| crystal | symmetry | method | remark | result |
|---|---|---|---|---|
| Li2VO3 | Cc | r2SCAN+U | - | maximum magnetic moment on an individual atom 0.79 μB; net magnetization 0.23 T; energy change from FM to the most stable non-FM ordering 5 meV per magnetic atom |
| MgZn2P2 | P-3m1 | r²SCAN | - | volumetric mass density 4.17 g/cc; energy above the lowest-energy combination of other phases -28 meV atom⁻¹; cohesive energy per atom 2.77 eV per atom |
| Y5In2O2 | Imma | anisotropic Eliashberg theory in r2SCAN | - | r2SCAN superconducting critical temperature from the anisotropic Eliashberg equations with any spin–orbit coupling (SOC) correction applied 0.0 K |
| BaIn2Se4 | Fddd | HSEsol | - | atomic volume 30.7 Å3/atom |
| PF3 (phosphorus trifluoride) | Cm | the Bethe-Salpeter equation for an X-ray absorption spectrum (on r2SCAN's bands) | - | BSE-calculated cross-section σ at the first peak of the phosphorus K-edge NEXAFS spectrum 1.25 Mb |
| MgSeO4 (magnesium selenate) | Imma | r2SCAN, without spin-orbit coupling, averaged at 300 K, over all directions | - | average effective mass of holes 3.26 mₑ |
| PbGa2Al2O7 | C2/c | r²SCAN | - | E_form -2.43 eV per atom |
| BaCaIn4As2P2 | P-3m1 | r2SCAN+rVV10 | - | K0 55 GPa |
| CaMg4SnBi2(001) surface | Amm2 | r²SCAN | may be polar | surface energy per unit area 0.31 J/m² |
| PdScTe | F-43m | r²SCAN | - | magnetic moment 0.00 μB per atom |
| Ni2Be6Si | I41/amd | r²SCAN | - | volumetric mass density 4.35 g/cc; energy above the lowest-energy combination of other phases 40 meV atom⁻¹; cohesive energy per atom 4.34 eV per atom; total DOS at the Fermi energy 0.15 per eV per atom |
| orthorhombic sodium tantalate(001) surface | Pnma | r²SCAN | may be polar | surface energy per unit area 1.79 J/m² |